Calculated properties

DD-PBE0 on HSE06 geometries predicts that N on O's site in monoclinic HfO2 in P21/c (charge +2, spin 1/2, on the O site with 3 Hf at a mean 2.08 Å, about C1 symmetry, nucleus: O with 3 Hf at 2.06 to 2.15 Å, 2.6 Å from the atom with the most spin) (remark: the sign means little, as η is near 1) has an e²qQ/h for ¹⁷O of 0.77 MHz.